Simulation summary

Rh_Ga in hexagonal GaN (charge -1, spin 3/2, about C3v symmetry, nucleus: Ga with 4 N at 1.95 to 1.97 Å, 5.16 Å from the atom with the most spin) was studied in HSE06 hybrid DFT (remark: the isotropic part lacks core polarization), where its gallium-69 hyperfine parameter along the principal axis of weakest coupling equals -1.49 MHz, its intermediate-magnitude principal value of the ⁶⁹Ga hyperfine tensor equals -2.07 MHz and its gallium-69 hyperfine parameter along the principal axis of strongest coupling equals -2.07 MHz. Within HSE06 hybrid DFT, the Fe_Ga-Mg_Ga associate in β-Ga₂O₃ (charge 0, spin 2, on the Ga site with 6 O at a mean 2.00 Å and the Ga site with 6 O at a mean 2.00 Å, about C1 symmetry, nucleus: Ga with 6 O at 1.92 to 2.11 Å, 3.06 Å from the atom with the most spin) (remark: the isotropic part lacks core polarization) is found to have a gallium-69 hyperfine parameter along the principal axis of weakest coupling of 7.88 MHz, an intermediate-magnitude principal value of the ⁶⁹Ga hyperfine tensor of 8.15 MHz and a gallium-69 hyperfine parameter along the principal axis of strongest coupling of 10.7 MHz.